Within r2SCAN+rVV10, KAgCu₂Cl₄ in I222, no. 23 is found to have an EFG Vzz (K) of 0.40 ×10²¹ V/m², an asymmetry parameter of the electric field gradient at K of 0.54, a K quadrupolar coupling magnitude of 0.584 MHz, a highest nuclear quadrupole resonance frequency of potassium of 0.306 MHz, an EFG Vzz (Ag) of -3.12 ×10²¹ V/m² and an asymmetry parameter of the electric field gradient at Ag of 0.08.

YScPt4Ga2 in P-6m2 was studied in r2SCAN meta-GGA, where its EFG Vzz (Ga) equals 8.73 ×10²¹ V/m², its asymmetry parameter of the electric field gradient at Ga equals 0.00, its Ga quadrupolar coupling magnitude equals 36.1 MHz and its highest nuclear quadrupole resonance frequency of gallium equals 18.1 MHz.

Within r2SCAN meta-GGA, Sn₅Bi in P6/mmm, no. 191 is found to have an EFG Vzz (Bi) of -29.0 ×10²¹ V/m², an asymmetry parameter of the electric field gradient at Bi of 0.00, a Bi quadrupolar coupling magnitude of 296 MHz and a highest nuclear quadrupole resonance frequency of bismuth of 49.3 MHz.

Within r2SCAN meta-GGA, FeGa₃ in P4₂/mnm, no. 136 is found to have an EFG Vzz (Fe) of 1.47 ×10²¹ V/m² and an asymmetry parameter of the electric field gradient at Fe of 0.11.

Within r2SCAN meta-GGA, La₆FeSn₂ in Fm-3m, no. 225 is found to have an EFG Vzz (La) of 16.1 ×10²¹ V/m², an asymmetry parameter of the electric field gradient at La of 0.00, a La quadrupolar coupling magnitude of 80.1 MHz, a highest nuclear quadrupole resonance frequency of lanthanum of 17.2 MHz, an EFG Vzz (Fe) of 0.00 ×10²¹ V/m² and an EFG Vzz (Sn) of 0.00 ×10²¹ V/m².

CoMn₃N₄ in I-42m, no. 121 was studied in r2SCAN meta-GGA, where its EFG Vzz (Co) equals 0.39 ×10²¹ V/m², its asymmetry parameter of the electric field gradient at Co equals 0.00, its Co quadrupolar coupling magnitude equals 3.96 MHz, its highest nuclear quadrupole resonance frequency of cobalt equals 0.849 MHz, its EFG Vzz (N) equals -0.75 ×10²¹ V/m² and its asymmetry parameter of the electric field gradient at N equals 0.18.

Within r2SCAN+rVV10, TlMg2In2Cl7 in C2/m is found to have an EFG Vzz (Tl) of 0.88 ×10²¹ V/m², an asymmetry parameter of the electric field gradient at Tl of 0.31, an EFG Vzz (Mg) of -0.31 ×10²¹ V/m², an asymmetry parameter of the electric field gradient at Mg of 0.02, a Mg quadrupolar coupling magnitude of 1.50 MHz and a highest nuclear quadrupole resonance frequency of magnesium of 0.451 MHz.

Within r2SCAN+rVV10, LiCuCl₄ in P2₁/c, no. 14 is found to have an EFG Vzz (Li) of -0.041 ×10²¹ V/m², an asymmetry parameter of the electric field gradient at Li of 0.97, a Li quadrupolar coupling magnitude of 0.040 MHz, a highest nuclear quadrupole resonance frequency of lithium of 0.023 MHz, an EFG Vzz (Cu) of -15.6 ×10²¹ V/m² and an asymmetry parameter of the electric field gradient at Cu of 0.01.